First-principles data

1. N_O with added H near the a-HfO2/a-InGaZn4O7 interface, depth in a-InGaZn4O7 = 0.5 Å, relative to interface 1: r²SCAN (remark: one site in one model; shallow levels aren't counted; the passivant doesn't stay bonded at the defect; a nearby site is lower; a lower state of another sort isn't counted; includes a wider rearrangement of the stack; its depth differs with its charge) stable charge state at the VBM of amorphous InGaZn4O7 4 e, q at EF = E_CBM of amorphous InGaZn4O7 0.00 e